Calculated properties

- Ag_1 on Cu(111): transition-state theory on r2SCAN+rVV10 (remark: this method missed its lab check on barriers; only a scale, as the barrier is under 3 kT) k_hop per path along the easiest direction (T = 25 °C) 2.3e+11 s⁻¹, k_hop per path along the easiest direction (T = 100 °C) 3.2e+11 s⁻¹, k_hop per path along the easiest direction (T = 250 °C) 4.7e+11 s⁻¹, k_hop per path along the easiest direction (T = 400 °C) 5.9e+11 s⁻¹
- low-density amorphous structure of InGaZnO₄ at 5.53 grams per cubic centimetre, O atom (bonded to 2 In and 2 Zn; 3.34 Å from the defect) at an O vacancy holding one H (charge +1; as H on metal; the missing O was bonded to 3 Ga and 1 Zn; nearest metals Ga at 2.1 Å, Zn at 2.2 Å, Ga at 2.4 Å, Ga at 2.5 Å and Ga at 3.1 Å): LAK on r2SCAN geometries (remark: such values missed their lab check; a learned potential made the glass; the structure isn't a minimum in HSE06) ¹⁷O quadrupole coupling C_Q (eQV_zz/h) 2.29 MHz
- amorphous SiO2 with 4.1 OH per nm², pentakis(dimethylamido)tantalum adsorbed on a full inhibitor layer of (dimethylamino)trimethylsilane (bound by SiMe3(NMe2) + H* → SiC3H9* + C2H7N; 2.8 per nm²), less one molecule per cell,, 1.45 nm² cell: r2SCAN+rVV10 (remark: one patch of a glass that a learned potential made; the slab has a lower form) d(H_mol···Si_inh), shortest 2.90 Å, z-position of the precursor Ta relative to the top heavy atom of the undisturbed layer 2.1 Å, net charge of the adsorbed molecule by Bader charge analysis 0.01 e
- TiN(100) surface, no adsorbates or surface termination groups, reaction Hf(NMe2)4 → Hf(NMe2)3* + NMe2* (dissociative adsorption), 1.16 nm² supercell: r2SCAN+rVV10 (remark: crowded by its periodic images; its electronic state is in doubt) TS bond length of the Hf–N bond that is cleaved 3.47 Å, lower bound on the imaginary mode frequency at the first-order saddle point 160 cm-1
- 4-formula-unit perovskite SrTiO₃ cell containing 1 Ga in place of Ti and 1 H on interstitial sites, lowest-energy configuration found, zero stress, space group Pm, pseudocubic axes a ≤ b ≤ c, single-domain response at 0 K and constant strain: PBEsol (remark: the same calculation in r2SCAN+rVV10 missed its lab check; a very soft mode makes the permittivity uncertain along one axis; functionals disagree over twofold along one direction; the cell is polar, so this may be a frozen ferroelectric's response; omits the quantum motion that keeps real SrTiO3 non-polar) average static dielectric constant 154, total (electronic + ionic) dielectric constant along a 64.3, static dielectric constant along b 325, total (ionic + electronic) dielectric constant in the c direction 74.1
- hydroxylated (0001) surface of α-Al₂O₃ with a bridging OH density of 15.3 nm⁻², F atom (bonded to Sn; one of 2 alike) of intact adsorbed SnF4, θ = 0.73 nm⁻²: r2SCAN ΔSCF on r2SCAN+rVV10 geometries (remark: its lab check passed, but had no case like this; at best metastable, as a reacted form is lower; a bond of the surface opens) binding energy Eb of the fluorine 1s level with respect to the vacuum level of the surface without adsorbates (calibrated to one measured line) 688.18 eV
- amorphous phase of In-Ga-Zn-O with 4:1:1 cation stoichiometry, O atom (bonded to 4 In; to 3 In without the defect; 2.47 Å from the defect) at an O vacancy (charge +2; the missing O was bonded to 2 In and 1 Ga; nearest metals In at 2.1 Å, In at 2.2 Å, Ga at 2.2 Å, In at 3.2 Å and In at 3.9 Å): LAK on r2SCAN geometries (remark: such values missed their lab check; a learned potential made the glass) ¹⁷O quadrupole coupling C_Q (eQV_zz/h) 2.70 MHz
- wurtzite-structure GaN with 29.2% of its cation sites occupied by Sc, fully relaxed, single Ga₃₄Sc₁₄N₄₈ SQS, single domain: HSE06 (remark: the same calculation in r2SCAN+rVV10 missed its lab check) piezo coefficient d33 9.1 pm/V, piezo coefficient d31 -3.6 pm/V, piezo coefficient d15 -3.0 pm/V, clamped-film piezoelectric coefficient d33,f along c 5.78 pm/V
- an isolated pair of neutral Kr and Hg atoms, lowest electronic state found, head-on collision, by centre-of-mass energy: scalar-relativistic LDA (remark: not checked against measurements) distance of closest approach r0 at E = 1000 eV 0.712 Å, distance of closest approach r0 at E = 3000 eV 0.519 Å
- a-Ga₂O₃, Ga atom (bonded to 5 O; to 4 O without the defect; 3.79 Å from the defect) at interstitial H (charge -1; as a hydroxyl; nearest metals Ga at 2.4 Å, Ga at 2.6 Å, Ga at 2.7 Å, Ga at 2.8 Å and Ga at 2.9 Å): HSE06 on r2SCAN geometries (remark: such values missed their lab check; a learned potential made the glass; metals trap two of the electrons, and in HSE06 such forms are almost never as stable as charge +1; includes a lasting rearrangement of the glass) ⁷¹Ga C_Q -15.0 MHz
- monoclinic hafnium dioxide (space group P2₁/c, #14), hydrogen–tin defect pair (Hᵢ–Sn_Hf), charge 0, spin 1/2, about C1 symmetry, nucleus: Hf with 7 O at 2.06 to 2.23 Å, 3.95 Å from the atom with the most spin: DD-PBE0 on HSE06 geometries (remark: this charge is never the stable one) net unpaired spin inside the atomic Voronoi polyhedron 0.007 electrons
- pristine rutile TiO₂(110), ligand transfer O* + CCl4 → O-CCl3* + Cl*, which hands Cl to a top Ti atom (originally bonded to 5 O), 1.15 nm² supercell: r2SCAN+rVV10 (remark: not checked against measurements; sensitive to the slab's thickness; the saddle may be that of another motion) activation barrier relative to the adsorbed state 1.15 eV, transition-state energy relative to the separated reactants 0.42 eV, max_(i<j) (Ej − Ei) along the reaction path 1.15 eV
- gallium zinc oxide (amorphous, 1 Ga per 2 Zn), O atom (bonded to 1 Ga and 2 Zn; 3.10 Å from the defect) at interstitial H (charge -1; as a hydroxyl; nearest metals Ga at 2.4 Å, Zn at 2.5 Å, Zn at 2.5 Å, Zn at 2.6 Å and Zn at 3.0 Å): r²SCAN (remark: not checked against measurements; a learned potential made the glass; it may ionize in a larger cell; metals trap two of the electrons, and in HSE06 such forms are almost never as stable as charge +1; without the cell's charged background, about 0.2 eV higher per unit of positive charge; with the core hole its sign may differ) initial-state O 1s core-level shift (CLS) from the mean O binding energy in the defect-free film -0.20 eV, initial-state contribution to the O 1s binding energy shift, referenced to the same atom with no defect present -0.08 eV
- diffusion of hydrogen along the Σ3 (111)[11̄0] symmetrical tilt grain boundary in body-centered cubic molybdenum: RPBE (remark: the same calculation in r2SCAN missed its lab check) Q along [11̄0] (formation + migration) 0.55 eV, Q along [112̄] (formation + migration) 0.55 eV, activation energy difference relative to bulk diffusion, along the easiest direction 0.39 eV, minimum Qgb plus segregation energy, relative to lattice diffusion -0.49 eV
- layered hexagonal (held flat) Al0.75Sc0.25N with Zn on 2.08% of the cation sites and O on 2.08% of the anion sites, stress-free, one quasi-random Al35Sc12ZnN47O cell: r²SCAN (remark: not checked against measurements) a-axis lattice parameter 3.400 Å, c lattice parameter 4.263 Å
- gas-phase reaction SnCl2(NHMe2) → SnCl2 + HNMe2: a collision-limit estimate on ωB97M(2)//PBE0-D3(BJ) (remark: not checked against measurements) upper bound on log10(k∞/s⁻¹) at 200 °C 5.9, upper bound on log10(k∞/s⁻¹) at 300 °C 8.1, upper bound on log10(k∞/s⁻¹) at 400 °C 9.6
- electron-impact cracking of SiHCl₂Br gas to SiCl₂Br⁺ + H + 2e⁻: ωB97M-V//ωB97X-D3(BJ) (remark: not checked against measurements) 0 K thermochemical threshold energy 11.54 eV
- β-Si₃N₄(101̄0) slab with 3.0 HCl adsorbed per nm² of its initially bare face, reaction HCl(g) → HCl(surface, split or whole), 1.32 nm² supercell: RPA@PBEsol//r2SCAN+rVV10 (remark: not checked against measurements; a rebuilt layer, which a real surface needn't reach) average ΔE of reaction over the coverage range from zero to the present coverage -4.10 eV
- hydroxylated bixbyite In₂O₃(111) (3.4 bridging OH/nm²) after adsorption of 2.3 HCl/nm², 1.78 nm² supercell: r2SCAN+rVV10 (remark: a rebuilt layer, which a real surface needn't reach; from a provisional projection) bond-averaged H-O ICOHP for added H atoms with O coordination number 1 -9.00 eV, mean ICOBI per H–O bond, added H with 1 O neighbors 0.75
- the reaction CH3N* → CH2N* + H* on Si-terminated CoSi2(111): harmonic transition-state theory on rev-vdW-DF2 (remark: this method missed its lab check on barriers) log₁₀ of the forward rate constant kf (s⁻¹) at 200 °C 6.2, log₁₀ of the forward rate constant kf (s⁻¹) at 300 °C 7.3, log₁₀ of the forward rate constant kf (s⁻¹) at 400 °C 8.0, lg(k_rev/s⁻¹) at 300 °C, site-normalised, unit coverages 5.5
- SiH₂Br₂(a) → SiH₂Br(a) + Br(a) on the W(110) facet: optB88-vdW//rev-vdW-DF2 (remark: the same calculation in rev-vdW-DF2 missed its lab check; it probably has a faster way to split; further bonds break past the saddle) Ea from the adsorbed reactant 0.14 eV, TS energy vs. gas-phase reactant -2.55 eV
- clean Ir(111), C atom (bonded to F, and to 3 Ir of the surface) of intact adsorbed CF, θ = 0.98 nm⁻²: RPBE ΔSCF on r2SCAN+rVV10 geometries (remark: its lab check passed, but had no case like this) Fermi-referenced C 1s XPS binding energy calibrated to a single measured peak 285.67 eV
- free-standing wurtzite (P6_3mc) AlN(0001) slab with 3 cation layers, OH⁻/H⁺ adsorbed on the positive/negative polar surface, 3 of each per 2×2 supercell of area 33 Å²: r2SCAN on r2SCAN+rVV10 geometries (remark: not checked against measurements) E_surf (mean of both faces, relative to the crystal and free H2O at 0 K) -0.18 J/m^2, 0 K formation energy E_form relative to wurtzite bulk (P63mc) and H₂O(g) -62.0 meV per cation
- NH₂⁺ formation by elimination of neutral MoOCl from gas-phase MoOCl(NH₂)⁺: ωB97M-V//ωB97X-D3(BJ) (remark: not checked against measurements) ΔE_diss(0 K) 6.67 eV
- clean Ru(0001), full inhibitor layer of butylsilane (bound by SiH3(nBu) → SiC4H10* + H2), 1.57 nm² supercell, coverage of 6.3 molecules/nm²: r2SCAN+rVV10 (remark: this method missed its lab check on layers' densities and losses; some protons have moved) reaction energy per molecule, averaged over the layer -2.42 eV, energy change on re-adsorption of the most loosely bound inhibitor molecule -1.90 eV
- gaseous TiF3: PBE0-D3(BJ) static dipole moment 0.00 D, ε_HOMO -7.24 eV, theoretical HOMO-LUMO gap 4.79 eV, ZPE 15.9 kJ mol⁻¹, standard absolute entropy, 298 K 301 J/(mol K)
- TiCl3 adsorbed on Si-terminated C54-TiSi2(111): detailed balance with unit sticking on r2SCAN+rVV10//rev-vdW-DF2 (remark: the same calculation in rev-vdW-DF2 missed its lab check on binding energies) log10 of the rate constant for desorption in s⁻¹ at 200 °C -1.3, log10 of the rate constant for desorption in s⁻¹ at 300 °C 1.8, log10 of the rate constant for desorption in s⁻¹ at 400 °C 4.0
- hexagonal tantalum mononitride (TaN) (space group P6̄m2, #187), diffusion of interstitial carbon, at rest C takes a site of N and pushes that atom out, at the highest saddle for diffusion within the (001) plane, C next to 3 N and 6 Ta: r²SCAN minimum C-N distance 1.87 Å, minimum C-Ta distance 2.08 Å, separation of the carbon atom from the closest ideal C-neighboring nitrogen lattice site 1.57 Å, C jump distance 1.73 Å
- monoclinic ordered Hf₀.₅Zr₀.₅O₂ (space group Pc, #7), tantalum–carbon defect pair (Ta_Hf–C_O), polar orthorhombic phase, Hf and Zr in alternate (001) planes, charge -1, at a 4-fold site of O, C1 symmetry, local vibrational mode: the only one, mainly a stretch of Ta-C: HSE06 at r2SCAN's lattice (remark: its lab check passed, but had no case like this) harmonic vibrational frequency 935 cm-1
- Hf substituting for one Ni atom at a depth of 0.3 Å in Ni/Si-terminated NiSi(111), indexed with b < a < c, Hf off-site after relaxation: r2SCAN+rVV10 on rescaled rev-vdW-DF2 geometries (remark: the same calculation in rev-vdW-DF2 missed its lab check on pure metals; reference state: metastable, as a structure with a displaced host atom lies lower) segregation energy E_seg with respect to the same type of site at a depth of 4.0 Å (negative if this site is favoured) -1.84 eV
- periodic bulk crystal of YF₃ (space group Pnma), etch reaction YF3(s) + 2 H2(g) → YH2F(g) + 2 HF(g): RPBE//r2SCAN+rVV10 (remark: only r2SCAN+rVV10 has a lab check's verdict) energy of the overall reaction per atom removed 7.27 eV
- H-adsorbed Al(100) (θ = 3.1 H/nm², initially adsorbate-free surface), reaction H(g) → H(surface), 1.27 nm² supercell: RPBE//r2SCAN+rVV10 (remark: r2SCAN+rVV10 missed its lab check) average ΔE of reaction over the coverage range from zero to the present coverage -2.13 eV